DFT results

## inverse perovskite lithium barium fluoride
r2SCAN results
centre of gravity of the occupied Ba p-orbital PDOS: -8.58 eV
energy of the F p band bottom relative to the Ba p band top: 5.24 eV

## barium tetrafluoroberyllate (space group I41/a, #88)
r2SCAN results
centre of gravity of the occupied Ba p-orbital PDOS: -8.35 eV
energy of the F p band bottom relative to the Ba p band top: 4.06 eV